Compound & Symmetry & Method & Result \\
\hline
Ag1 N1 Te2 & Cmmm, #65 & r2SCAN+rVV10 & bare intraband plasma frequency ħω_p 4.68 eV; lowest principal unscreened plasma frequency 0.07 eV; lowest-energy plasmon 2.95 eV; above-plasmon transparency window width 0.00 eV; −Re(ε)/Im(ε) at a wavelength of 633 nm 1.5; percentage of solar radiation absorbed by an opaque slab 42 % \\
Ca1 Se4 Sn3 & Pm, #6 & r2SCAN+rVV10 shifted to the HSE06 gap & refractive index at 589 nm at 25° to the c axis 4.02; refractive index n along [010] at λ = 589 nm 4.96; refractive index at 589 nm in a direction 19° from the a axis 4.84 \\